{"formula": "(11-20)-oriented Ga1 Na1 Si1 surface", "sg": "P63/mmc", "case": "8.2 Å slab", "xc": "DFT-HSE06", "calculated Eg [eV]": 0.76}